Computed values

diamond-cubic Ge [Fd-3m], Sr on Ge's site, charge -2, Sr relaxed off the site, like an interstitial beside a vacancy; r²SCAN; displacement of Sr from the lattice site 1.09 Å